First-principles data

monoclinic Be₃B₂C₄N₄ in C2 was studied in r2SCAN+rVV10, where its formation energy per atom equals 0.0 eV atom⁻¹.

Within r²SCAN, Sr3SnS4 in Cmc21 is found to have a formation energy per atom of -2.0 eV atom⁻¹.

trigonal BNH in P3m1 was studied in r2SCAN+D4, where its formation energy per atom equals -0.9 eV atom⁻¹.

Within r2SCAN+rVV10, monoclinic RuAsP in P2₁/c is found to have a formation energy per atom of -0.6 eV atom⁻¹.

Within GGA-PBEsol, tetragonal K₂BaGa₉ in I4̄m2 is found to have a formation energy per atom of -0.2 eV atom⁻¹.

When ZnSe2O5 (Pbcn) is measured, the formation enthalpy is -888.3 kJ/mol (single crystal, 298.15 K, solution calorimetry). orthorhombic zinc diselenite in Pbcn was studied in r²SCAN, where its formation energy per atom equals -1.0 eV atom⁻¹.

Within r2SCAN+rVV10, tetragonal cesium tetrachloropalladate(II) in P4/mmm is found to have a formation energy per atom of -1.7 eV atom⁻¹.

Within r2SCAN+rVV10, tetragonal BS₄ in I4₁/amd is found to have a formation energy per atom of -0.1 eV atom⁻¹.